First-principles data

1. In3AlAs4 [P-43m, #215], K on the In site, alloy with ordered site occupancies: DD-RSH-CAM distance from the K atom to its nearest neighbour, As (charge 0) 2.96 Å, displacement of the K atom from the lattice site (charge 0) 0.87 Å, distance from the K atom to its nearest neighbour, As (charge -1) 2.87 Å, displacement of the K atom from the lattice site (charge -1) 0.77 Å, distance from the K atom to its nearest neighbour, As (charge -2) 2.96 Å, displacement of the K atom from the lattice site (charge -2) 0.87 Å
2. cubic BAs [F-43m], K on B's site: HSE06 hybrid DFT distance from the K atom to its nearest neighbour, As (charge +1) 2.43 Å, displacement of the K atom from the lattice site (charge +1) 0.99 Å, distance from the K atom to its nearest neighbour, As (charge -2) 2.57 Å, displacement of the K atom from the lattice site (charge -2) 0.99 Å
3. CuAu-ordered GaAlAs2, K on the Ga site, alloy with ordered site occupancies: r2SCAN meta-GGA (remark: this charge state isn't settled) distance from the K atom to its nearest neighbour, As (charge +2) 2.93 Å, displacement of the K atom from the lattice site (charge +2) 0.99 Å, distance from the K atom to its nearest neighbour, As (charge 0) 2.86 Å, displacement of the K atom from the lattice site (charge 0) 0.93 Å